At the r2SCAN+SOC level, a (11-20)-oriented BaAgSi surface (space group P63/mmc) (4.4 Å film) shows a density of states within about 0.2 eV of the Fermi level of 1.020 states/eV per atom.
According to HSE06, a (110)-oriented Zr5Se4 surface (space group I4/m) (14.6 Å film) (remark: doubtful: it includes the strain energy of another functional's geometry) has a surface energy of 0.5 J/m2.
According to HSE06, TiNbWAl5 (space group P4/mmm) has a density of states within about 0.4 eV of the Fermi level of 0.384 states/eV per atom.
According to HISS, a (110)-oriented Co3Al surface (space group Fm-3m) (4.0 Å film) (remark: doubtful: it includes the strain energy of another functional's geometry) has a surface energy of 1.8 J/m2.
At the HSEsol level, a (11-20)-oriented K2CuIrH6 surface (space group P-3m1) (5.6 Å film) shows an electron affinity of 1.3 eV.
At the HSE06 level, a (010)-oriented GeS2 surface (space group Fdd2) (20.7 Å film) shows a calculated smallest direct gap of 2.748 eV.
According to r²SCAN, the point defect Vac_Ce^0 in CePd2Ge2 (space group I4/mmm) (25-atom cell, from the pure elements) (remark: doubtful) has a formation energy of 4.2 eV.
According to PBEsol, the point defect Vac_Ga^0 (site 2 of 3) in Ga3AlNAs3 (space group Pm) (32-atom cell) (remark: doubtful) has a net spin moment of the cell of 0.248 μB and a largest spin moment on one atom of 0.035 μB.
According to r²SCAN, the point defect Ag_Rh in VRh2Ga (space group I4/mmm) (1 in 16) has a density of states within about 0.4 eV of the Fermi level of 0.611 states/eV per atom, a spin polarisation near the Fermi level of 41.86 % and a largest spin moment on one atom of 0.894 μB.
According to PET-OMat-S (machine-learned potential), Y2MnS4 (space group Fd-3m) has a formation energy of -1.7 eV/atom.
According to PBEsol, the (110) surface of Au2Al (space group Fm-3m) (17.0 Å film) has a calculated band gap of 0.0 eV. In the lab, bulk Au2Al (phase not stated) shows a band gap of 0 eV (metallic, no gap).
According to MACE-MPA-0 (machine-learned potential), the point defect N_C (site 1 of 3) in Ta4Nb2C3 (space group P3m1) (1 in 12) has a substitution energy of -0.3 eV.
At the r²SCAN level, ilmenite-type CuVO3 (space group R-3) shows a formation energy of -2.0 eV/atom.
At the HSE06 level, a neutral N vacancy (6-fold site) in Ca3MnN3 (space group Cmcm) (56-atom cell) (remark: doubtful) shows a net spin moment of the cell of 1 μB.
At the vdW-DF-cx level, the point defect Zn_Mg in Mg2PdBi (space group P4/mmm) (1 in 16) (remark: doubtful: it includes the strain energy of another functional's geometry) shows a substitution energy of 0.5 eV.
At the PBEsol level, the point defect Va_S^0 (next to 2 Mo and 1 V) in a sheet of MoVS4 (36-atom cell, from the pure elements) shows a formation energy of 2.5 eV.